Simulation summary

Q: What does r²SCAN+rVV10 give for amorphous Si56N44 at 2.637 g/cm³ (remark: a learned potential made the glass)?
A: The harmonic heat capacity (500 K) is 0.927 J/(g K) and the harmonic heat capacity (600 K) is 0.982 J/(g K).

Q: What does r²SCAN+rVV10 give for non-crystalline La-Ti-O (cation ratio La:Ti = 88:12) (remark: a learned potential made the glass)?
A: The harmonic heat capacity (500 K) is 0.390 J/(g K) and the harmonic heat capacity (600 K) is 0.398 J/(g K).